DFT results

* Yb2CdS4 thiospinel: optB86b-vdW ΔEf -1.44 eV/atom
* Li2ZrF6 in P-31m: SCAN ΔEf -3.72 eV/atom